{"compound": "pristine Cu(111)", "system": "surface Cu atom (bonded to 9 Cu, and to S of the adsorbate; level with the adsorbate-free surface's top heavy atom; one of 2 alike) beside reacted SOCl2 (split into OS (on Cu) and 2 × Cl (on Cu)), adsorption density 1.14 nm⁻²", "method": "r2SCAN+rVV10", "remark": "other products may be lower", "shortest Cu–Cu bond [Å]": 2.47, "length of the longest copper–copper bond [Å]": 2.66, "surface–adsorbate Cu–S bond length [Å]": 2.23}
{"compound": "perovskite-type KNbO3", "system": "(001) film at +3% biaxial strain, space group Amm2, pseudocubic axes a ≤ b, single domain at 0 K and fixed strain", "method": "LDA", "remark": "the same calculation in r2SCAN+rVV10 missed its lab check; the cell is polar, so this may be a frozen ferroelectric's response", "static relative permittivity εr (lowest principal value)": 16.2, "second-largest principal static dielectric constant": 24.5, "static dielectric constant κ along the highest-permittivity principal axis": 49.9}
{"compound": "amorphous In-Ga-Zn oxide (In:Ga:Zn = 1:3:6)", "system": "O atom (neighbours Ga at 1.83 Å (which has 4 O), Zn at 1.95 Å (4 O), Zn at 1.95 Å (4 O)), defect-free, quenched sample 3, 1 eV broadening, energy scale calibrated to ZnO's measured peak", "method": "r2SCAN with a full core hole", "remark": "such values missed their lab check; a learned potential made the glass", "O K-edge absorption threshold (taken at a cross-section of 0.25 Mb) [eV]": 532.28, "O K-edge XAS centroid (528–548 eV) [eV]": 538.68, "1st peak energy in O K-XANES (of 3 peaks) [eV]": 534.4, "energy of the 2nd of 3 peaks in the O K-edge XANES [eV]": 536.1, "hν at O K-edge XAS peak 3 of 3 [eV]": 544.4}
{"compound": "Hf1 O4 Zr1", "space_group": "Pc", "system": "Ga-on-Hf substitution (Ga_{Hf}), total magnetic moment 2 μB for q = +1 and 1 μB for q = 0, metastable configuration at q = 0", "method": "HSE06", "remark": "the same atoms are lower as another defect; such energies were too low in their lab check", "vertical optical emission energy, conduction band to defect, charge +1 before capture [eV]": 3.72}
{"compound": "4H-SiC", "system": "Nb-on-Si substitution (Nb_{Si}), at the k site of Si, total magnetic moment 1 μ_B for q = 0 and 2 μ_B for q = -1", "method": "HISS", "remark": "such values missed their lab check", "spectral width of the emission at T = 0 K (h⁺ capture, initial q = -1) [eV]": 0.36}
{"compound": "β-Si3N4(0001) with 6.0 NH2 and 6.0 NH per nm²", "system": "band of the N-H stretch of hydrogen-bonded NH2 bonded to two Si (the higher in wavenumber of 2 such; one mode per cell) at the reacting site before the step N-MoF5* + N2H4 → N-MoF4(NHNH2)* + HF (earlier: MoF6 binds at N-H and loses F as HF; one surface proton had also moved), 1.5 nm² cell", "method": "r2SCAN+rVV10", "remark": "not checked against measurements", "IIR per cell (E ⊥ surface) [km/mol]": 150}
{"compound": "bare Ru(0001) surface", "system": "inhibitor layer of methanesulfonic acid (bound by MeSO3H → CH3SO3* + ½ H2), 1.57 nm² surface unit cell", "method": "RPBE//r2SCAN+rVV10", "remark": "r2SCAN+rVV10 missed its lab check on layers' densities and losses", "stepwise reaction energy per added molecule for a coverage increase from 0 to 0.6 molecules/nm² [eV]": -0.77, "stepwise reaction energy per added molecule for a coverage increase from 0.6 to 1.3 molecules/nm² [eV]": -0.57, "stepwise reaction energy per added molecule for a coverage increase from 1.3 to 1.9 molecules/nm² [eV]": -0.57, "stepwise reaction energy per added molecule for a coverage increase from 1.9 to 2.5 molecules/nm² [eV]": -0.42, "stepwise reaction energy per added molecule for a coverage increase from 2.5 to 3.2 molecules/nm² [eV]": -0.35, "stepwise reaction energy per added molecule for a coverage increase from 3.2 to 3.8 molecules/nm² [eV]": -0.29}
{"compound": "gaseous SnCl2Br", "system": "name: bromodichlorotin", "method": "ωB97M-V without VV10//ωB97X-D3(BJ)", "dipole moment μ [D]": 1.93}